Computed values

compound  space group  case  method  remark  net magnetic moment of the simulation cell (spin only) [μ_B]  maximum atom-resolved spin moment [μ_B]
NiAsSe  P2₁3  neutral Ni-on-As antisite defect (NiAs), 24-atom supercell  r2SCAN  doubtful  2.227  0.971
Ge5Si3  P3m1  P substituting for Si (site 3 of 3), 1 in 12  PBE  doubtful  0.178  0.013
Al₄Sb₃P  P4̄3m  neutral native Sb interstitial (Sbᵢ), 32-atom supercell  PBE  doubtful: the moment doesn't fit the electron count, so bands are partly filled on this k-mesh  0.746  0.350
B1 sodium iodide  -  neutral native I interstitial (Iᵢ), 32-atom supercell  mBJ  -  1  0.350
half-Heusler YNiSb  -  neutral Ni-on-Sb antisite defect (NiSb), 24-atom supercell  r2SCAN  -  0.926  0.759
Hf₃ZrS₈  C2/m  neutral vacant S site (VS) (site 3 of 4), 24-atom supercell  PBE  doubtful: the moment doesn't fit the electron count, so bands are partly filled on this k-mesh  1.459  0.463
Si2N2O  Cmc21  Sb substituting for Si, 1 in 12  PBEsol  -  0.999  0.215
Al₃GaO₆  Cm  neutral vacant Al site (VAl) (site 2 of 3), 30-atom supercell  PBEsol  -  3  0.636